First-principles data

* wurtzite GaAs: hybrid DFT (HSE06) ΔE<sub>f</sub> -0.44 eV per atom [experimental value: GaAs (F-43m): formation enthalpy = -71 kJ/mol, or -0.368 eV/atom (298 K)]
* Pd4Al3Si in R3: DFT (r2SCAN) ΔE<sub>f</sub> -0.82 eV per atom